First-principles data

Within HSE, Bi2Ca3O [Cmcm] is found to have a theoretical Eg of 0.00 eV.
Within r2SCANh, Sn7TiBa16O32 [C2/m] is found to have a ΔEf of -2.70 eV atom⁻¹.
Nb2TaO6 [P4_2/mnm] was studied in HSE, where its ΔEf equals -2.67 eV atom⁻¹.
Within HSE, Rb2Te2 [Pbam] is found to have a theoretical Eg of 1.64 eV.